DFT results

formula; space group; system; functional; remark; result
the aqueous cleavage of the Ge-Ge bond of Ge(GeH3)2F-GeH3 (a cluster model of germanium) by HF; -; 3 further explicit waters, etchant at 1 mol/L, direct path with no adduct; r²SCAN-D4/SMD//B3LYP-D4; "this method missed its lab check; the change with temperature is unreliable; ωB97M-V's barriers for Ge and SiGe are far above those from measured etch rates"; log10(k_Eyring/s⁻¹) per bond at 80 °C with 1 mol/L etchant -9.3
amorphous SiO2 with 4.1 OH per nm²; -; "C atom (in C2H5S; bonded to 2 H, C and S) of the adsorbed product of the step OH* + EtSH → SEt* + H2O, coverage 0.69 per nm²"; r²SCAN on r²SCAN+rVV10 geometries; "one small patch, and a learned potential made the glass; the surface is metastable, as it has a lower form; the product may have lower forms"; "net Bader charge of the carbon atom in the ground state -0.07 e; final-state partial charge on C from Bader analysis, including the charge of the core hole -1.07 e; number of electrons gained by the adsorbate on core-hole formation from Bader analysis, which overestimates the charge transfer 0.13"
hydroxylated monoclinic ZrO2(-111) (4.5 bridging OH per nm²) with adsorbed TiCl4; -; adsorbed as the whole molecule, 0.75 per square nanometre; RPA@PBEsol//r²SCAN+rVV10; "not checked against measurements; a bond of the surface opens"; ΔE_ads (negative means binding) -2.61 eV
gas-phase oxidative addition of CH4 to W(CO)5 to form WH(CH3)(CO)5; -; -; ωB97M-V//ωB97X-D3(BJ); this method missed its lab check on transition metals' reaction enthalpies; "enthalpy of reaction at 298 K 27.6 kJ/mol; reaction Gibbs energy ΔrG at 100 °C and 1 bar 74.4 kJ/mol; reaction Gibbs energy ΔrG at 200 °C and 1 bar 86.8 kJ/mol; reaction Gibbs energy ΔrG at 300 °C and 1 bar 98.9 kJ/mol; reaction Gibbs energy ΔrG at 400 °C and 1 bar 110.7 kJ/mol"
N on O's site in a stack of amorphous HfO2 between W(110) electrodes; -; 1.1 Å from the outermost atomic plane of the electrode at interface 1, coordinated by 1 Hf and 3 W, 8.8×10¹³ cm⁻²; PBEsol; one site in one model; "Bader electron transfer from the defect to the electrode -0.24; Bader charge of the N atom -1.54 e"
free pair of neutral iron and rubidium atoms; -; lowest-energy state found, with respect to the isolated atoms; scalar-relativistic ωB97M-V; not checked against measurements; "pair potential V(r) at r = 0.25 Å 9895.2 eV; pair potential V(r) at r = 0.3 Å 6555.8 eV; pair potential V(r) at r = 0.35 Å 4368.2 eV; pair potential V(r) at r = 0.4 Å 2997.5 eV; pair potential V(r) at r = 0.45 Å 2141.3 eV; pair potential V(r) at r = 0.5 Å 1573.8 eV"
H-Si(110) surface with each top Si atom singly terminated; -; etch step (*Si)(*SiH)2SiH + HF(g) + H2O(g) → (*Si)(*SiH)2SiF + H2(g) + H2O(g) (HF replacing H, with H2O as the proton's relay), in-plane cell area of 1.25 nm²; r²SCAN+rVV10; -; product Si-F bond length (new bond) 1.62 Å
PdF4 (palladium tetrafluoride); Fdd2; -; rev-vdW-DF2; "not checked against measurements; counts from a falsely ferromagnetic state of an element"; "harmonic-phonon reaction free energy for formation from solid Pd and F2 gas (200 °C, 1 bar) -0.916 eV per atom; harmonic-phonon reaction free energy for formation from solid Pd and F2 gas (300 °C, 1 bar) -0.852 eV per atom; harmonic-phonon reaction free energy for formation from solid Pd and F2 gas (400 °C, 1 bar) -0.788 eV per atom"
Ir(cod) adsorbed on Al/Ir-terminated IrAl(110); -; cod: 1,5-cyclooctadiene; rev-vdW-DF2; this method missed its lab check; formation energy (reference species: Ir(s), CH4(g), H2(g)) 6.75 eV
Y atom dissolved interstitially in amorphous Si3N4; -; in charge state +3, EF = (E_VBM + E_CBM)/2, averaged over the most favourable site per cell; DD-PBE0 on r²SCAN geometries; "not checked against measurements; a learned potential made the glass; the guest binds to a flaw of the glass in some cells; the glass settled further in some cells"; solution energy relative to a free Y atom -4.47 eV
GaAs (gallium arsenide); F-43m; C_Ga at the (110) APB, after in-plane rigid-body translation from the ideal configuration, in the +1 charge state; PBEsol on rescaled r²SCAN geometries (VASP); "not checked against measurements; the reference site may not be converged"; E_seg at the site nearest the fault plane, negative for binding -0.693 eV
gaseous Ga(NMe2)2; -; -; PBE0-D3(BJ); -; "r(Ga-N) between the central atom and the ligand 1.851 Å; IAO partial charge of the central Ga atom 0.55 e; atoms-in-molecules (AIM) charge of the central Ga atom 1.01 e"
N on Si's site with added H near the interface of HfO2/SiO2 on Si0.75Ge0.25(001) strained to Si; -; 2.7 Å below interface 1 on the Si0.75Ge0.25 side, top SiO2/Si0.75Ge0.25(001) interface; r2SCAN; "one site in one model; not checked against measurements"; "binding energy (positive if bound) relative to interstitial H 6.6 Å into the Si0.75Ge0.25 (Fermi level at the VBM of Si0.75Ge0.25) 2.02 eV; binding energy (positive if bound) relative to interstitial H 6.6 Å into the Si0.75Ge0.25 (Fermi level at mid-gap of Si0.75Ge0.25) 2.30 eV; binding energy (positive if bound) relative to interstitial H 6.6 Å into the Si0.75Ge0.25 (Fermi level at the CBM of Si0.75Ge0.25) 1.80 eV"
one iridium atom on free-standing monolayer 1H-TaS2 with oxygen in place of one sulfur of the upper face; -; activated state for permeation through the membrane; rev-vdW-DF2; -; "z − z_mid, with z_mid the mid-plane of the sheet 1.01 Å; Bader effective charge of Ir, positive for electron loss -0.13 e; atomic moment of iridium by Hirshfeld analysis 0.00 μ_B; spin moment of the whole cell (N↑ − N↓) 0 μ_B; distance of closest approach between Ir and S atoms 2.28 Å; distance of closest approach between Ir and Ta atoms 2.53 Å"
the reaction Al(CH3)3Br* + TiBr3* → Al(CH3)2Br* + Ti(CH3)Br3* on Al-terminated γ-TiAl(110); -; -; optB88-vdW//rev-vdW-DF2; this method puts whole depositions too far uphill; ΔE of reaction with adsorbates at infinite separation -0.69 eV
4H-SiC; -; Er on C's site, 4H polytype, quasi-cubic (k) C site, charge +2, 1 unpaired electron, Er relaxed off the site, no free-carrier scattering, 1e20 defects/cm³, averaged over directions; r²SCAN + T-matrix and Boltzmann transport; "this method missed its lab check on dopants that give free carriers; leaves out scattering by the defect's spin or reorientation"; lattice thermal conductivity at 300 K with defect scattering from the mass difference only 138 W m⁻¹ K⁻¹